DFT results

PtCaSiGe2 (No. 107) by PET-MAD-S 1.6 (machine-learned potential) → lowest zone-center optical phonon frequency (negative if imaginary) 106.7 cm-1
LiK2Sb (No. 63), neutral native lithium interstitial, 32-atom cell, chemical potentials of the pure elements by MACE-MPA-0 (machine-learned potential) → ΔEf 0.17 eV